Computed values

G0W0 with spin-orbit coupling run on Li2BeZnGa2As4 (P-4m2) finished: calculated band gap E_g = 1.54 eV
HSE06 run on NaMg14GaS16 (I4/mmm) finished: calculated band gap E_g = 2.83 eV
HSE06 run on lanthanum sulfochloride (P4/nmm) finished: calculated band gap E_g = 3.76 eV
HSE06 run on TaHf9TlO21 (P-1) finished: calculated band gap E_g = 3.82 eV
r2SCAN run on Al3Si7C8N2 (P-4m2) finished: calculated band gap E_g = 0.00 eV
HSE06 run on Cd2PO4F (Pnnm) finished: calculated band gap E_g = 4.29 eV
HSE06 run on W3Te3Se2S (Pnnm) finished: calculated band gap E_g = 1.29 eV
HSE06 run on Ga2Se5 (C2/m) finished: calculated band gap E_g = 1.86 eV